Relaxed structures from a DFT study of interstitial Au at the Frank partial of interstitial type in Si (Fd-3m)

They can include metastable forms and reference structures, such as a clean host or a free molecule. Learned potentials proposed many of the starting structures, and made any amorphous part.

The host after the guest has left (Si624), relaxed in r2SCAN:
624
Lattice="20.0514 -20.3168 -0.0005 20.2121 20.3168 -0.0013 0 0 15.3992" pbc="T T T"
Si 25.353 -12.423 0.008
Si 25.365 -10.085 0.035
Si 18.649 -9.761 0.018
Si 14.124 -9.146 0.014
Si 20.896 -9.025 0.029
Si 14.14 -6.756 0.047
Si 29.923 -6.672 0.018
Si 18.803 9.021 0.031
Si 25.585 9.207 0.012
Si 21.051 9.772 0.018
Si 14.326 10.044 0.034
Si 27.652 -9.572 0.065
Si 27.645 -7.202 0.06
Si 20.916 -6.676 0.06
Si 23.192 -6.005 0.067
Si 16.376 -5.891 0.062
Si 23.231 -3.631 0.098
Si 16.392 -3.512 0.108
Si 25.514 -2.953 0.107
Si 11.808 -2.8 0.121
Si 18.67 -2.738 0.107
Si 21.084 2.743 0.13
Si 27.927 2.798 0.145
Si 23.374 3.51 0.141
Si 16.48 3.6 0.128
Si 23.36 5.902 0.078
Si 16.513 5.977 0.086
Si 9.786 6.54 0.112
Si 18.793 6.667 0.071
Si 25.58 6.815 0.059
Si 12.053 7.119 0.091
Si 12.047 9.494 0.056
Si 25.48 -0.53 0.221
Si 18.75 -0.366 0.185
Si 21.038 0.368 0.19
Si 14.189 2.893 0.154
Si 9.765 4.148 0.166
Si 14.202 0.474 0.268
Si 11.932 -0.292 0.423
Si 27.703 0.205 0.41
Si 31.353 1.399 1.432
Si 8.28 -1.328 1.472
Si 5.991 -1.129 1.603
Si 33.628 1.157 1.632
Si 33.645 -1.105 1.743
Si 5.94 1.131 1.661
Si 19.684 -19.147 1.788
Si 6.373 -4.745 1.849
Si 8.498 -3.619 1.847
Si 35.764 -1.936 1.775
Si 3.825 1.95 1.751
Si 37.739 1.976 1.79
Si 22.106 16.016 1.845
Si 22.035 18.357 1.758
Si 19.877 19.159 1.79
Si 24.113 -16.071 1.875
Si 17.545 -15.998 1.866
Si 19.742 -15.216 1.871
Si 26.442 -13.271 1.934
Si 13.096 -13.174 1.887
Si 19.741 -12.888 1.907
Si 15.277 -12.214 1.902
Si 21.975 -12.175 1.918
Si 15.28 -9.857 1.934
Si 10.817 -9.538 1.906
Si 17.507 -9.014 1.947
Si 10.858 -7.164 1.896
Si 33.313 -4.744 1.861
Si 35.602 -4.245 1.855
Si 28.862 -3.457 1.889
Si 31.218 3.694 1.893
Si 6.361 4.724 1.897
Si 33.328 4.816 1.865
Si 28.863 7.261 1.914
Si 22.204 9.032 1.948
Si 28.892 9.635 1.905
Si 24.427 9.904 1.935
Si 17.693 12.159 1.914
Si 24.426 12.262 1.894
Si 19.927 12.888 1.899
Si 13.242 13.244 1.913
Si 26.606 13.249 1.877
Si 19.913 15.221 1.86
Si 28.742 -10.478 1.997
Si 21.99 -9.846 1.951
Si 24.263 -9.244 1.962
Si 31.002 -7.557 1.956
Si 24.268 -6.895 1.984
Si 17.522 -6.653 1.982
Si 26.544 -6.321 1.989
Si 12.986 -6.012 1.976
Si 19.783 -5.89 1.99
Si 26.565 -3.949 1.998
Si 12.977 -3.58 2.036
Si 19.814 -3.524 2.024
Si 22.098 -2.81 2.028
Si 15.243 -2.728 2.044
Si 19.923 3.525 2.046
Si 26.806 3.641 2.045
Si 19.94 5.891 2.002
Si 26.749 6.078 1.979
Si 13.121 6.196 2.027
Si 22.203 6.666 1.992
Si 15.401 6.822 2.007
Si 8.698 7.466 2.022
Si 15.413 9.187 1.969
Si 17.686 9.82 1.953
Si 10.961 10.395 1.982
Si 22.197 -0.43 2.128
Si 17.606 0.422 2.117
Si 24.558 2.708 2.076
Si 17.628 2.798 2.059
Si 10.804 3.147 2.128
Si 13.087 3.791 2.07
Si 28.701 -1.139 2.187
Si 15.331 -0.335 2.171
Si 24.504 0.282 2.193
Si 10.884 0.714 2.426
Si 30.603 -0.12 2.966
Si 8.822 -0.064 3.334
Si 5.01 -1.915 3.551
Si 32.367 -1.573 3.633
Si 7.145 1.596 3.578
Si 34.509 1.95 3.623
Si 20.729 -18.347 3.699
Si 2.851 -1.156 3.661
Si 36.73 -1.135 3.718
Si 2.818 1.155 3.675
Si 36.686 1.179 3.701
Si 18.836 18.365 3.719
Si 20.821 -16.008 3.79
Si 23.04 -15.278 3.804
Si 16.452 -15.226 3.796
Si 23.07 -12.968 3.841
Si 16.422 -12.903 3.829
Si 18.635 -12.11 3.836
Si 11.979 -10.164 3.834
Si 7.571 -7.672 3.807
Si 9.71 -6.515 3.812
Si 29.903 -4.305 3.837
Si 5.167 -4.201 3.765
Si 9.726 -4.128 3.795
Si 32.199 -3.89 3.76
Si 7.449 3.876 3.819
Si 34.488 4.25 3.801
Si 30.058 6.706 3.838
Si 32.18 7.808 3.822
Si 27.745 10.283 3.833
Si 21.045 12.116 3.826
Si 23.255 12.932 3.814
Si 16.596 12.969 3.835
Si 16.609 15.287 3.796
Si 23.21 15.253 3.772
Si 18.826 16.019 3.779
Si 25.351 -12.424 3.861
Si 25.361 -10.087 3.888
Si 18.638 -9.772 3.871
Si 27.649 -9.579 3.92
Si 14.14 -9.127 3.865
Si 20.883 -9.044 3.881
Si 27.637 -7.212 3.915
Si 14.148 -6.743 3.898
Si 20.898 -6.7 3.912
Si 29.908 -6.664 3.889
Si 23.168 -6.048 3.917
Si 16.385 -5.883 3.915
Si 23.179 -3.689 3.938
Si 25.446 -3.078 3.942
Si 30.113 4.368 3.867
Si 23.365 5.904 3.917
Si 16.512 5.978 3.937
Si 18.792 6.668 3.921
Si 25.592 6.802 3.905
Si 12.05 7.128 3.948
Si 18.804 9.021 3.881
Si 25.592 9.198 3.862
Si 12.041 9.508 3.92
Si 21.052 9.773 3.867
Si 14.321 10.056 3.89
Si 14.319 12.403 3.852
Si 16.401 -3.506 3.961
Si 11.807 -2.801 3.972
Si 18.683 -2.734 3.964
Si 18.76 -0.364 4.033
Si 21.053 0.37 4.035
Si 21.091 2.744 3.971
Si 14.187 2.892 4.006
Si 28.111 3.099 3.972
Si 23.38 3.516 3.969
Si 16.477 3.602 3.979
Si 9.766 4.151 4.018
Si 9.785 6.544 3.965
Si 25.623 -0.706 4.137
Si 14.195 0.474 4.123
Si 11.927 -0.291 4.277
Si 28.001 -0.923 4.477
Si 29.277 1.065 4.469
Si 8.284 -1.329 5.323
Si 5.994 -1.13 5.452
Si 5.939 1.13 5.508
Si 33.408 1.188 5.494
Si 19.703 -19.146 5.615
Si 28.786 -3.125 5.597
Si 35.648 -1.894 5.632
Si 33.49 -1.067 5.607
Si 3.826 1.952 5.598
Si 37.764 1.981 5.602
Si 22.048 18.354 5.592
Si 19.896 19.161 5.615
Si 24.116 -16.069 5.725
Si 17.551 -15.994 5.71
Si 19.747 -15.209 5.719
Si 10.859 -7.162 5.75
Si 6.376 -4.747 5.698
Si 33.276 -4.708 5.714
Si 35.567 -4.214 5.705
Si 8.499 -3.62 5.697
Si 6.363 4.728 5.748
Si 24.428 12.261 5.742
Si 19.928 12.888 5.745
Si 26.609 13.247 5.726
Si 19.912 15.221 5.704
Si 22.108 16.014 5.69
Si 26.444 -13.267 5.786
Si 13.106 -13.128 5.759
Si 19.748 -12.879 5.756
Si 15.287 -12.19 5.764
Si 21.983 -12.163 5.77
Si 15.288 -9.839 5.792
Si 22.002 -9.831 5.803
Si 10.819 -9.535 5.761
Si 24.277 -9.221 5.817
Si 17.515 -9.002 5.802
Si 30.98 -7.513 5.834
Si 24.292 -6.865 5.839
Si 17.532 -6.642 5.837
Si 12.987 -6.011 5.827
Si 19.795 -5.88 5.845
Si 26.589 -3.919 5.839
Si 31.124 1.576 5.802
Si 33.36 4.877 5.758
Si 19.942 5.891 5.847
Si 26.755 6.082 5.841
Si 22.206 6.666 5.834
Si 28.863 7.275 5.775
Si 22.207 9.031 5.794
Si 15.412 9.189 5.817
Si 28.891 9.645 5.764
Si 17.686 9.82 5.8
Si 24.43 9.904 5.781
Si 10.953 10.425 5.848
Si 17.694 12.158 5.758
Si 13.223 13.274 5.77
Si 28.741 -10.468 5.855
Si 26.576 -6.295 5.851
Si 12.978 -3.579 5.887
Si 19.837 -3.515 5.883
Si 22.131 -2.8 5.884
Si 15.244 -2.728 5.894
Si 24.577 2.723 5.877
Si 17.631 2.798 5.905
Si 19.926 3.525 5.887
Si 26.828 3.645 5.905
Si 13.086 3.793 5.921
Si 31.218 3.877 5.867
Si 13.12 6.199 5.878
Si 15.4 6.824 5.856
Si 8.699 7.474 5.875
Si 22.236 -0.419 5.952
Si 15.333 -0.336 6.019
Si 24.557 0.306 5.991
Si 17.609 0.422 5.962
Si 10.803 3.149 5.978
Si 10.88 0.715 6.278
Si 8.82 -0.064 7.186
Si 5.008 -1.915 7.398
Si 7.142 1.596 7.428
Si 34.561 1.959 7.389
Si 20.729 -18.344 7.539
Si 2.848 -1.155 7.505
Si 36.762 -1.129 7.517
Si 2.817 1.156 7.52
Si 36.726 1.187 7.503
Si 18.858 18.363 7.532
Si 20.826 -16.003 7.637
Si 5.167 -4.202 7.613
Si 9.725 -4.127 7.646
Si 32.183 -3.829 7.632
Si 32.3 -1.508 7.559
Si 30.571 0.217 7.586
Si 16.605 15.288 7.626
Si 23.211 15.252 7.619
Si 18.825 16.018 7.62
Si 23.046 -15.271 7.652
Si 16.481 -15.216 7.65
Si 23.079 -12.959 7.691
Si 16.441 -12.891 7.682
Si 25.361 -12.407 7.712
Si 18.653 -12.091 7.688
Si 11.965 -10.176 7.694
Si 25.376 -10.066 7.741
Si 18.66 -9.749 7.722
Si 14.13 -9.132 7.72
Si 20.91 -9.007 7.732
Si 7.569 -7.666 7.66
Si 9.709 -6.512 7.665
Si 29.877 -6.489 7.722
Si 29.85 -4.032 7.667
Si 7.45 3.876 7.669
Si 34.527 4.251 7.66
Si 29.987 6.7 7.733
Si 32.144 7.788 7.69
Si 18.806 9.02 7.727
Si 25.589 9.208 7.713
Si 21.054 9.771 7.714
Si 14.32 10.059 7.735
Si 27.743 10.292 7.69
Si 21.046 12.114 7.672
Si 14.318 12.407 7.692
Si 23.256 12.93 7.662
Si 16.596 12.97 7.673
Si 27.664 -9.547 7.778
Si 27.649 -7.169 7.781
Si 14.144 -6.746 7.751
Si 20.942 -6.653 7.763
Si 23.227 -5.972 7.769
Si 16.382 -5.884 7.766
Si 23.299 -3.588 7.795
Si 16.401 -3.506 7.811
Si 25.611 -2.908 7.788
Si 11.806 -2.8 7.822
Si 18.685 -2.734 7.811
Si 21.098 2.745 7.807
Si 23.39 3.515 7.792
Si 16.478 3.601 7.825
Si 29.981 4.352 7.771
Si 23.366 5.905 7.758
Si 16.513 5.977 7.783
Si 9.786 6.545 7.816
Si 18.794 6.667 7.767
Si 25.586 6.817 7.755
Si 12.05 7.131 7.798
Si 12.039 9.513 7.768
Si 25.855 -0.482 7.864
Si 18.768 -0.363 7.872
Si 21.065 0.37 7.858
Si 14.188 2.89 7.853
Si 27.992 2.942 7.883
Si 9.766 4.152 7.868
Si 14.194 0.473 7.97
Si 11.926 -0.292 8.126
Si 28.234 0.455 8.185
Si 8.279 -1.327 9.175
Si 5.989 -1.129 9.302
Si 35.774 -1.932 9.445
Si 33.664 -1.082 9.401
Si 5.936 1.13 9.357
Si 33.705 1.18 9.36
Si 31.441 1.449 9.383
Si 3.822 1.953 9.445
Si 37.764 1.986 9.439
Si 22.042 18.356 9.434
Si 19.702 -19.144 9.454
Si 6.373 -4.744 9.55
Si 35.585 -4.236 9.548
Si 8.497 -3.618 9.548
Si 19.913 15.219 9.546
Si 22.107 16.015 9.535
Si 19.887 19.161 9.452
Si 24.117 -16.067 9.573
Si 17.567 -15.989 9.564
Si 19.761 -15.202 9.57
Si 26.448 -13.263 9.635
Si 13.101 -13.16 9.604
Si 19.761 -12.87 9.606
Si 15.283 -12.203 9.611
Si 21.995 -12.147 9.619
Si 15.287 -9.848 9.639
Si 10.814 -9.529 9.618
Si 17.517 -9.002 9.65
Si 30.975 -7.462 9.645
Si 10.857 -7.158 9.603
Si 33.284 -4.716 9.557
Si 31.215 3.747 9.635
Si 6.364 4.73 9.597
Si 33.337 4.836 9.592
Si 22.206 9.03 9.642
Si 28.88 9.668 9.632
Si 17.688 9.82 9.646
Si 24.427 9.905 9.635
Si 17.694 12.159 9.6
Si 24.426 12.263 9.594
Si 19.929 12.886 9.591
Si 26.606 13.25 9.579
Si 13.23 13.271 9.61
Si 28.745 -10.461 9.704
Si 22.02 -9.812 9.653
Si 24.296 -9.189 9.666
Si 24.321 -6.824 9.693
Si 17.536 -6.641 9.683
Si 26.601 -6.21 9.706
Si 12.985 -6.009 9.679
Si 19.802 -5.873 9.691
Si 26.649 -3.798 9.732
Si 12.977 -3.578 9.737
Si 19.849 -3.508 9.724
Si 28.909 -3.101 9.737
Si 22.149 -2.785 9.722
Si 15.243 -2.728 9.742
Si 24.537 2.748 9.736
Si 17.633 2.798 9.749
Si 19.928 3.524 9.728
Si 19.942 5.89 9.694
Si 26.734 6.1 9.699
Si 13.123 6.193 9.723
Si 22.205 6.663 9.68
Si 15.402 6.822 9.703
Si 28.83 7.306 9.654
Si 8.703 7.478 9.725
Si 15.414 9.188 9.661
Si 10.949 10.457 9.676
Si 22.261 -0.408 9.759
Si 24.59 0.34 9.772
Si 17.609 0.422 9.8
Si 10.805 3.146 9.827
Si 26.763 3.668 9.77
Si 13.088 3.789 9.768
Si 15.334 -0.336 9.864
Si 10.879 0.713 10.129
Si 28.85 -0.666 10.233
Si 8.815 -0.062 11.037
Si 5 -1.912 11.248
Si 30.879 0.108 11.166
Si 7.133 1.595 11.279
Si 34.67 1.965 11.304
Si 20.724 -18.345 11.387
Si 32.536 -1.564 11.359
Si 2.838 -1.156 11.353
Si 36.793 -1.138 11.374
Si 2.812 1.155 11.367
Si 36.808 1.177 11.38
Si 18.882 18.357 11.387
Si 20.832 -16.004 11.488
Si 23.049 -15.271 11.502
Si 16.481 -15.211 11.495
Si 23.082 -12.958 11.539
Si 16.444 -12.89 11.529
Si 18.655 -12.091 11.535
Si 11.962 -10.198 11.539
Si 7.563 -7.658 11.518
Si 9.706 -6.509 11.517
Si 5.164 -4.199 11.463
Si 9.723 -4.124 11.498
Si 32.243 -3.86 11.498
Si 7.448 3.874 11.518
Si 34.528 4.256 11.5
Si 29.992 6.616 11.548
Si 32.133 7.758 11.528
Si 21.045 12.113 11.521
Si 14.325 12.4 11.536
Si 23.253 12.934 11.511
Si 16.603 12.961 11.521
Si 16.618 15.276 11.475
Si 23.208 15.255 11.468
Si 18.835 16.013 11.467
Si 25.362 -12.405 11.559
Si 25.378 -10.063 11.588
Si 18.659 -9.751 11.57
Si 27.664 -9.54 11.622
Si 14.126 -9.143 11.566
Si 20.907 -9.01 11.58
Si 27.66 -7.158 11.622
Si 14.143 -6.753 11.597
Si 20.933 -6.659 11.612
Si 29.918 -6.563 11.604
Si 23.212 -5.977 11.621
Si 16.381 -5.887 11.611
Si 29.934 -4.16 11.615
Si 29.974 4.231 11.561
Si 23.353 5.909 11.615
Si 16.515 5.976 11.632
Si 18.796 6.665 11.617
Si 25.573 6.814 11.618
Si 12.051 7.128 11.635
Si 18.806 9.019 11.576
Si 25.582 9.208 11.571
Si 12.042 9.51 11.593
Si 21.054 9.768 11.564
Si 14.323 10.053 11.581
Si 27.731 10.302 11.551
Si 23.262 -3.6 11.653
Si 16.402 -3.508 11.656
Si 25.547 -2.894 11.667
Si 11.805 -2.8 11.672
Si 18.686 -2.734 11.652
Si 18.769 -0.363 11.705
Si 21.063 0.373 11.683
Si 21.08 2.747 11.662
Si 14.192 2.89 11.703
Si 27.919 2.86 11.704
Si 23.358 3.521 11.656
Si 16.484 3.599 11.674
Si 9.765 4.149 11.717
Si 9.786 6.542 11.662
Si 25.555 -0.468 11.807
Si 14.199 0.473 11.819
Si 11.929 -0.292 11.975
Si 27.785 0.332 12.038
Si 8.271 -1.326 13.025
Si 31.393 1.396 13.08
Si 5.979 -1.129 13.154
Si 5.925 1.13 13.21
Si 33.676 1.167 13.198
Si 19.731 -19.148 13.321
Si 35.824 -1.943 13.318
Si 33.724 -1.097 13.289
Si 3.808 1.948 13.3
Si 37.803 1.983 13.317
Si 22.045 18.354 13.293
Si 19.892 19.157 13.317
Si 24.113 -16.072 13.425
Si 17.567 -15.991 13.41
Si 19.76 -15.205 13.418
Si 13.093 -13.178 13.444
Si 10.858 -7.167 13.448
Si 6.368 -4.738 13.402
Si 33.325 -4.738 13.417
Si 35.614 -4.247 13.405
Si 8.494 -3.615 13.399
Si 31.205 3.693 13.445
Si 6.36 4.725 13.446
Si 33.322 4.814 13.428
Si 24.42 12.269 13.445
Si 19.93 12.885 13.442
Si 26.599 13.258 13.433
Si 19.916 15.217 13.4
Si 22.109 16.014 13.388
Si 26.443 -13.27 13.482
Si 19.759 -12.874 13.454
Si 15.275 -12.213 13.455
Si 21.993 -12.153 13.467
Si 28.745 -10.473 13.545
Si 15.281 -9.858 13.486
Si 22.013 -9.819 13.501
Si 10.813 -9.542 13.46
Si 24.288 -9.201 13.514
Si 17.509 -9.012 13.497
Si 31.009 -7.552 13.492
Si 24.309 -6.839 13.539
Si 17.525 -6.651 13.532
Si 26.59 -6.233 13.549
Si 12.985 -6.014 13.525
Si 19.786 -5.885 13.539
Si 19.94 5.889 13.55
Si 26.735 6.065 13.545
Si 22.203 6.66 13.542
Si 28.843 7.255 13.477
Si 22.203 9.029 13.498
Si 15.415 9.184 13.511
Si 28.887 9.632 13.465
Si 17.689 9.817 13.497
Si 24.42 9.912 13.487
Si 10.964 10.399 13.521
Si 17.696 12.155 13.453
Si 13.249 13.249 13.464
Si 26.627 -3.826 13.571
Si 12.978 -3.58 13.584
Si 19.822 -3.522 13.576
Si 28.901 -3.175 13.579
Si 22.108 -2.799 13.579
Si 15.244 -2.728 13.588
Si 22.135 -0.421 13.645
Si 24.498 2.739 13.601
Si 17.633 2.797 13.605
Si 19.928 3.522 13.592
Si 26.752 3.615 13.619
Si 13.088 3.791 13.615
Si 13.122 6.196 13.569
Si 15.403 6.82 13.552
Si 8.698 7.47 13.57
Si 15.343 -0.336 13.713
Si 24.385 0.338 13.686
Si 17.624 0.421 13.652
Si 10.805 3.146 13.676
Si 28.814 -0.729 13.982
Si 10.882 0.713 13.976
Si 8.818 -0.062 14.883
Si 30.84 0.107 14.888
Si 4.995 -1.91 15.105
Si 7.137 1.595 15.125
Si 34.639 1.956 15.147
Si 32.485 -1.578 15.185
Si 2.832 -1.156 15.216
Si 2.808 1.155 15.234
Si 36.785 1.174 15.228
Si 20.717 -18.35 15.264
Si 20.82 -16.009 15.341
Si 16.477 -15.218 15.339
Si 5.161 -4.196 15.318
Si 9.725 -4.126 15.344
Si 32.236 -3.886 15.33
Si 36.798 -1.14 15.254
Si 34.525 4.25 15.338
Si 16.629 15.272 15.337
Si 23.206 15.255 15.324
Si 18.842 16.012 15.324
Si 18.886 18.357 15.258
Si 23.04 -15.279 15.353
Si 23.072 -12.969 15.389
Si 16.438 -12.897 15.374
Si 18.648 -12.1 15.382
Si 11.961 -10.203 15.383
Si 7.568 -7.667 15.358
Si 9.708 -6.512 15.361
Si 29.945 -4.314 15.382
Si 7.448 3.875 15.367
Si 29.982 4.193 15.391
Si 30 6.59 15.382
Si 32.133 7.751 15.368
Si 27.74 10.289 15.385
Si 21.041 12.116 15.376
Si 14.333 12.388 15.393
Si 23.251 12.934 15.366
Si 16.608 12.956 15.378
